## Mg3Sb [Pm-3m]
DFT (LDA) results
density of states within about 0.2 eV of the Fermi energy: 0.391 states/eV per atom
polycrystalline shear modulus in the Voigt-Reuss-Hill approximation: 19.59 GPa
Young's modulus (Voigt–Reuss–Hill average): 51.65 GPa
elastic modulus C11: 68.16 GPa
elastic modulus C12: 37.05 GPa
elastic modulus C44: 22.85 GPa

## TaPtAl2 [I4/mmm]
DFT (r2SCAN) results
density of states within about 0.2 eV of the Fermi energy: 0.531 states/eV per atom
average band velocity magnitude at EF: 3.784 10⁵ m/s

## ZrNbN2 [P4/mmm], ε_biax = +2.4% in the (001) plane
PW91 results
density of states within about 0.2 eV of the Fermi energy: 0.483 states/eV per atom
average in-plane stress (tensile positive): 13.07 GPa

## WAs [I4_1md]
DFT-PBE results
density of states within about 0.2 eV of the Fermi energy: 0.674 states/eV per atom
average band velocity magnitude at EF: 3.839 10⁵ m/s

## Ba2BiTaO6 [P4/mmm]
revPBE results
density of states within about 0.2 eV of the Fermi energy: 0.095 states/eV per atom

## CaHfCd6 [P4/mmm], uniaxial strain ε = +1.6% along [100]
RPBE results
density of states within about 0.2 eV of the Fermi energy: 0.604 states/eV per atom

## Na3Sb [Pmm2]
DFT-PBEsol results
density of states within about 0.2 eV of the Fermi energy: 0.227 states/eV per atom

## MnFe2CoGe2 [P3m1]
DFT (LDA) results
density of states within about 0.2 eV of the Fermi energy: 0.651 states/eV per atom
spin polarization near EF: 69.37 %
maximum local spin moment: 2.621 μB

## HfWS3Se [P3m1]
rev-vdW-DF2 results
density of states within about 0.2 eV of the Fermi energy: 0.317 states/eV per atom

## orthorhombic Ag3Sn, [100] axis strained by +2.25%, remaining dimensions unchanged
DFT-PBE results
density of states within about 0.2 eV of the Fermi energy: 0.286 states/eV per atom
E(ε) − E(0): 3.024 meV/atom
stress along the uniaxial loading direction (positive for tension): 2.257 GPa

## MnAu2 [I4/mmm]
revPBE results
density of states within about 0.2 eV of the Fermi energy: 0.329 states/eV per atom
average band velocity magnitude at EF: 8.142 10⁵ m/s
spin polarization near EF: -10.52 %
maximum local spin moment: 4.138 μB
observed: ordered moment = 3 μB (CaC2 type, for Mn)

## Cs2AgF4 [I4/mmm]
MS2 results
remark: doubtful: a missing or small moment may come from starting with too little spin, or none
density of states within about 0.2 eV of the Fermi energy: 0.473 states/eV per atom